Within r2SCAN meta-GGA, a (110)-oriented surface of tetragonal aluminum vanadium oxide Al$_{2}$VO$_{4}$ in P4$_{1}$22 is found to have a WF of 4.59 eV.
hexagonal intermetallic Y$_{4}$Co$_{19}$Ir in P$\bar{6}$m2 was studied in r2SCAN meta-GGA, where its site magnetic moment (max.) equals 1.90 Bohr magnetons, its magnetization equals 1.09 T, its magnitude of the spin polarization at the Fermi level equals 67 % and its energetic preference for ferromagnetism over the lowest-lying alternative ordering equals 68 meV per magnetic atom.